Computed values

When a zinc-for-aluminum substitution in Al2SeTe2 (Cmc21, #36) is calculated with the study of a defect (r²SCAN+rVV10, against HSE06's band edges, with one trapped carrier's self-interaction removed), the energy of formation of the defect with the Fermi energy at the gap centre, in the growth limit that favours it is -0.03 eV.